DFT results

Within HSE06 hybrid DFT, a neutral La-on-Sr antisite in SrLaSi3 (space group Cmcm) (30-atom cell, from the pure elements) (remark: doubtful: it includes the strain energy of another functional's geometry) is found to have a formation energy of -0.71 eV.